Q: What does SevenNet-0 (machine-learned potential) give for Sr2MgNiIn6 in P-3m1?
A: The formation energy is -0.33 eV per atom.

Q: What does r2SCAN+SOC give for AgPSe in Pnma, no. 62?
A: The formation energy is -0.08 eV per atom.

Task: estimate the r2SCAN meta-GGA result for TiPdNiGa in F-43m, no. 216.
Answer: formation energy -0.58 eV per atom

Q: What does DFT (PBEsol) give for ZrTiNb2Mn8 in P3m1, no. 156?
A: The formation energy is -0.23 eV per atom.